Calculated properties

Compound  Case  Method  Remark  Result
interstitial H at the coincidence interface of B20 CoSi(001) with O-terminated α-quartz SiO2(0001)  one solute atom per 1.54 nm², matched at 8:7 surface cells, rotated by 0°, SiO2 strained by 2.9% and 1.8%  r²SCAN  this method missed its lab check; an idealized interface, with no sites tried inside the SiO2; the partner has distorted; r2SCAN probably overstates its magnetism; the host has moments that may be an artifact; the interface was relaxed in a higher electronic state; the conductor would break within itself first; the fracture surfaces are metastable; the bare oxygen-rich face may have a lower form  ΔW_sep per solute atom (Rice-Wang), solute on the CoSi fracture surface, negative for embrittlement -0.37 eV; segregation-induced change in W_sep per unit area (solute staying on the CoSi fracture surface) -0.04 J/m2
phosphorus on W sites in the tetragonal WSi2(110) / N-terminated TiN(111) coincidence interface  one solute atom per 0.71 nm², matched at 4:9 surface cells, rotated by 0.2°, TiN strained by 1.2% and 0.4%  PBEsol  the same calculation in r2SCAN missed its lab check; an idealized interface, with no sites tried inside the TiN; may depend strongly on the coverage; the fracture surfaces are metastable  ΔW_sep per solute atom (Rice-Wang), solute on the WSi2 fracture surface, negative for embrittlement -3.83 eV
Ni substituting for Al at the Σ5 (310)[001] symmetric tilt grain boundary in RhAl with the CsCl structure  one solute atom per 0.84 nm²  RPBE  not checked against measurements  free-surface minus interface segregation energy per solute atom (Rice-Wang, negative = embrittling), with the most stable site on either fracture surface 0.65 eV
Ag at the coincidence interface of Mo(110) with Si-terminated 3C-SiC(111)  one solute atom per 0.84 nm², matched at 6:5 surface cells, rotated by 19.5°, SiC strained by 2.3% and 0.2%  r²SCAN  this method missed its lab check; an idealized interface, with no sites tried inside the SiC  Rice-Wang change in work of separation per solute atom, solute on the Mo fracture surface (negative if embrittling) -1.09 eV; change in work of separation per unit area (solute on the Mo fracture surface) -0.21 J/m2
Nb at the coincidence interface of Ru(0001) with β-Si3N4(0001)  one solute atom per 1.58 nm², matched at 25:3 surface cells, rotated by 30°, Si3N4 strained by 2.6% and 2.6%  RPBE  the same calculation in r2SCAN missed its lab check; an idealized interface, with no sites tried inside the Si3N4; the fracture surfaces are metastable; includes a transfer of charge that parted faces wouldn't have  ΔW_sep per solute atom (Rice-Wang), solute on the Si3N4 fracture surface, negative for embrittlement 1.82 eV
theta-phase CuAl2, (112)[1-10] symmetric tilt GB, In on Cu site  one solute atom per 0.83 nm²  r²SCAN  not checked against measurements; a lower, rearranged form isn't counted; the fracture surfaces are metastable  free-surface minus interface segregation energy per solute atom (Rice-Wang, negative = embrittling), with the most stable site on either fracture surface -1.73 eV; W_sep(segregated) − W_sep(clean), solute at the lowest-energy site on either fracture surface -0.33 J/m2; fracture-surface segregation energy, lowest over the sites of both surfaces, relative to substitutional solute in bulk CuAl2 (negative = attractive) -2.29 eV
Mg at the coincidence interface of Mo(110) with Ti(0001)  one solute atom per 1.05 nm², matched at 15:14 surface cells, rotated by 0.4°, Ti strained by 1.4% and -0.6%  r²SCAN  this method missed its lab check; an idealized interface, with no sites tried inside the Ti; the partner has distorted; a lower, rearranged form isn't counted; the host has moments that may be an artifact  Rice-Wang change in work of separation per solute atom, solute on the Mo fracture surface (negative if embrittling) -1.29 eV; change in work of separation per unit area (solute on the Mo fracture surface) -0.20 J/m2
interfacial S in the Ru(0001)/bcc-Ta(110) coincidence-lattice supercell  one solute atom per 0.76 nm², matched at 6:5 surface cells, rotated by 19.5°, Ta strained by 0.2% and -1.8%  PBEsol  the same calculation in r2SCAN missed its lab check; an idealized interface, with no sites tried inside the Ta; the conductor would break within itself first  Rice-Wang change in work of separation per solute atom, solute on the Ta fracture surface (negative if embrittling) -3.54 eV